| Compound | Case | Functional | Remark | In 1s binding energy shift without final-state effects, relative to the In average in the defect-free film [eV] | Initial-state indium 1s core-electron binding energy minus that of the same atom without the defect [eV] |
|---|---|---|---|---|---|
| underdense amorphous InGaZnO₄ of density 4.75 g/cm³ | In atom (bonded to 5 O; 3.02 Å from the defect) at an O vacancy holding one H (charge +1; as H on metal; the missing O was bonded to 3 In; nearest metals In at 2.2 Å, In at 2.2 Å, In at 3.0 Å, Zn at 3.2 Å and In at 3.7 Å) | DFT-r2SCAN | not checked against measurements; a learned potential made the glass; without the cell's charged background, about 0.2 eV higher per unit of positive charge; with the core hole its sign may differ | 0.24 | 0.22 |